| compound | system | theory | remark | stable charge state at the VBM of GaAs [e] | stable charge state for the Fermi level at the GaAs conduction band minimum [e] |
|---|---|---|---|---|---|
| substitutional As on the Ga site near the interface of HfO2 on GaAs(110) | 7.1 Å deep in GaAs at the lower interface 2, GaAs(110)/HfO2, 4 As neighbours | HISS | one site in one model; shallow levels aren't counted | 2 | 0.00 |
| O-vacancy defect close to the Al2O3-on-GaAs(001) interface (GaAs termination: Ga) | 0.1 Å into the amorphous Al2O3 from interface 1, the upper cation-terminated (001) face of GaAs against Al2O3 | TASK | one site in one model; shallow levels aren't counted; includes a wider rearrangement of the stack; a lower structure may be missing | 2 | 0.00 |